{"formula": "CoMn3O8", "sg": "R-3m, rhombohedral", "xc": "r²SCAN+U+rVV10", "electron density of states mass [m_e]": 1.6, "effective density of conduction states at 300 K [per cm³]": 5.2e+19, "distance to the next conduction band of its spin [eV]": 0.62, "distance to the conduction bottom of the other spin [eV]": 0.32, "hole mass [m_e]": 3.8, "hole density of states mass [m_e]": 12}